Computed values

1. gaseous MoCl2(CO), name: carbonyldichloromolybdenum: binary-encounter-Bethe (BEB) theory on G0W0 levels//ωB97X-D3(BJ) (remark: not checked against measurements; a ground state's spin is unsure) total electron-impact ionization cross section at 10 eV 0.180 Å², total electron-impact ionization cross section at 12 eV 0.784 Å², total electron-impact ionization cross section at 15 eV 3.01 Å², total electron-impact ionization cross section at 20 eV 6.48 Å², total electron-impact ionization cross section at 30 eV 11.2 Å², total electron-impact ionization cross section at 50 eV 14.7 Å²
2. gaseous ScMe3, name: trimethylscandium: binary-encounter-Bethe (BEB) theory on G0W0 levels//ωB97X-D3(BJ) (remark: not checked against measurements) total electron-impact ionization cross section at 10 eV 0.296 Å², total electron-impact ionization cross section at 12 eV 1.20 Å², total electron-impact ionization cross section at 15 eV 3.17 Å², total electron-impact ionization cross section at 20 eV 6.70 Å², total electron-impact ionization cross section at 30 eV 11.3 Å², total electron-impact ionization cross section at 50 eV 14.5 Å²
3. gaseous VO(OiPr)2, name: diisopropoxooxovanadium: binary-encounter-Bethe (BEB) theory on G0W0 levels//ωB97X-D3(BJ) (remark: not checked against measurements) total electron-impact ionization cross section at 10 eV 0.0601 Å², total electron-impact ionization cross section at 12 eV 0.536 Å², total electron-impact ionization cross section at 15 eV 2.77 Å², total electron-impact ionization cross section at 20 eV 8.31 Å², total electron-impact ionization cross section at 30 eV 16.6 Å², total electron-impact ionization cross section at 50 eV 23.8 Å²
4. gaseous Te(SH)2, name: bis(sulfanyl)tellurium: binary-encounter-Bethe (BEB) theory on G0W0 levels//ωB97X-D3(BJ) (remark: not checked against measurements) total electron-impact ionization cross section at 10 eV 0.441 Å², total electron-impact ionization cross section at 12 eV 1.78 Å², total electron-impact ionization cross section at 15 eV 4.24 Å², total electron-impact ionization cross section at 20 eV 7.79 Å², total electron-impact ionization cross section at 30 eV 12.0 Å², total electron-impact ionization cross section at 50 eV 14.3 Å²
5. gaseous Hf(OEt)4, name: tetraethoxohafnium: binary-encounter-Bethe (BEB) theory on Hartree-Fock orbitals with an ωB97M-V threshold (remark: not checked against measurements) total electron-impact ionization cross section at 10 eV 0.169 Å², total electron-impact ionization cross section at 12 eV 0.876 Å², total electron-impact ionization cross section at 15 eV 3.18 Å²
6. gaseous MoH2F2, name: difluorodihydridomolybdenum: binary-encounter-Bethe (BEB) theory on G0W0 levels//ωB97X-D3(BJ) (remark: not checked against measurements; a ground state's spin is unsure) total electron-impact ionization cross section at 10 eV 0.0201 Å², total electron-impact ionization cross section at 12 eV 0.186 Å², total electron-impact ionization cross section at 15 eV 0.850 Å², total electron-impact ionization cross section at 20 eV 2.55 Å², total electron-impact ionization cross section at 30 eV 5.05 Å², total electron-impact ionization cross section at 50 eV 7.20 Å²
7. gaseous MoCl5(OMe2), name: pentachloro(dimethyl ether)molybdenum: binary-encounter-Bethe (BEB) theory on Hartree-Fock orbitals with an ωB97M-V threshold (remark: not checked against measurements; its ionization threshold is unsure) total electron-impact ionization cross section at 10 eV 0.0680 Å², total electron-impact ionization cross section at 12 eV 0.290 Å², total electron-impact ionization cross section at 15 eV 2.53 Å²
8. gaseous Sc(SMe)3, name: tris(methanethiolato)scandium: binary-encounter-Bethe (BEB) theory on Hartree-Fock orbitals with an ωB97M-V threshold (remark: not checked against measurements) total electron-impact ionization cross section at 10 eV 0.798 Å², total electron-impact ionization cross section at 12 eV 2.75 Å², total electron-impact ionization cross section at 15 eV 6.00 Å², total electron-impact ionization cross section at 20 eV 11.4 Å², total electron-impact ionization cross section at 30 eV 18.3 Å², total electron-impact ionization cross section at 50 eV 23.3 Å²
9. gaseous SbCl2(NiPr2), name: dichloro(diisopropylamido)antimony: binary-encounter-Bethe (BEB) theory on G0W0 levels//ωB97X-D3(BJ) (remark: not checked against measurements) total electron-impact ionization cross section at 10 eV 0.234 Å², total electron-impact ionization cross section at 12 eV 1.13 Å², total electron-impact ionization cross section at 15 eV 4.64 Å², total electron-impact ionization cross section at 20 eV 11.9 Å², total electron-impact ionization cross section at 30 eV 22.1 Å², total electron-impact ionization cross section at 50 eV 29.9 Å²
10. gaseous TeS2, name: tellurium disulfide: binary-encounter-Bethe (BEB) theory on Hartree-Fock orbitals with an ωB97M-V threshold (remark: not checked against measurements) total electron-impact ionization cross section at 10 eV 0.202 Å²
11. gaseous RhClBr2, name: dibromochlororhodium: binary-encounter-Bethe (BEB) theory on G0W0 levels//ωB97X-D3(BJ) (remark: not checked against measurements; a ground state's spin is unsure) total electron-impact ionization cross section at 10 eV 0.0342 Å², total electron-impact ionization cross section at 12 eV 0.985 Å², total electron-impact ionization cross section at 15 eV 3.66 Å², total electron-impact ionization cross section at 20 eV 7.96 Å², total electron-impact ionization cross section at 30 eV 13.2 Å², total electron-impact ionization cross section at 50 eV 17.1 Å²
12. gaseous Pt(CO)3, name: tricarbonylplatinum: binary-encounter-Bethe (BEB) theory on G0W0 levels//ωB97X-D3(BJ) (remark: not checked against measurements) total electron-impact ionization cross section at 10 eV 0.174 Å², total electron-impact ionization cross section at 12 eV 1.07 Å², total electron-impact ionization cross section at 15 eV 2.44 Å², total electron-impact ionization cross section at 20 eV 5.19 Å², total electron-impact ionization cross section at 30 eV 9.92 Å², total electron-impact ionization cross section at 50 eV 14.1 Å²
13. gaseous InPhCl2, name: dichloro(phenyl)indium: binary-encounter-Bethe (BEB) theory on G0W0 levels//ωB97X-D3(BJ) (remark: not checked against measurements) total electron-impact ionization cross section at 10 eV 0.0673 Å², total electron-impact ionization cross section at 12 eV 0.983 Å², total electron-impact ionization cross section at 15 eV 4.05 Å², total electron-impact ionization cross section at 20 eV 9.51 Å², total electron-impact ionization cross section at 30 eV 17.0 Å², total electron-impact ionization cross section at 50 eV 23.2 Å²
14. gaseous Fe(acac)3, name: tris(acetylacetonato)iron: binary-encounter-Bethe (BEB) theory on G0W0 levels//ωB97X-D3(BJ) (remark: not checked against measurements) total electron-impact ionization cross section at 10 eV 0.976 Å², total electron-impact ionization cross section at 12 eV 2.79 Å², total electron-impact ionization cross section at 15 eV 7.24 Å², total electron-impact ionization cross section at 20 eV 17.9 Å², total electron-impact ionization cross section at 30 eV 33.8 Å², total electron-impact ionization cross section at 50 eV 48.0 Å²
15. gaseous RhS2, name: rhodium disulfide: binary-encounter-Bethe (BEB) theory on G0W0 levels//ωB97X-D3(BJ) (remark: not checked against measurements; a ground state's spin is unsure; a species has a lower, rearranged form) total electron-impact ionization cross section at 10 eV 0.347 Å², total electron-impact ionization cross section at 12 eV 1.54 Å², total electron-impact ionization cross section at 15 eV 3.85 Å², total electron-impact ionization cross section at 20 eV 7.00 Å², total electron-impact ionization cross section at 30 eV 10.9 Å², total electron-impact ionization cross section at 50 eV 13.6 Å²
16. gaseous RuClBr2, name: dibromochlororuthenium: binary-encounter-Bethe (BEB) theory on G0W0 levels//ωB97X-D3(BJ) (remark: not checked against measurements) total electron-impact ionization cross section at 10 eV 0.0263 Å², total electron-impact ionization cross section at 12 eV 0.749 Å², total electron-impact ionization cross section at 15 eV 3.49 Å², total electron-impact ionization cross section at 20 eV 7.81 Å², total electron-impact ionization cross section at 30 eV 13.0 Å², total electron-impact ionization cross section at 50 eV 16.7 Å²
17. gaseous NbF4, name: niobium tetrafluoride: binary-encounter-Bethe (BEB) theory on G0W0 levels//ωB97X-D3(BJ) (remark: not checked against measurements) total electron-impact ionization cross section at 10 eV 0.0581 Å², total electron-impact ionization cross section at 12 eV 0.170 Å², total electron-impact ionization cross section at 15 eV 0.318 Å², total electron-impact ionization cross section at 20 eV 1.61 Å², total electron-impact ionization cross section at 30 eV 4.23 Å², total electron-impact ionization cross section at 50 eV 6.98 Å²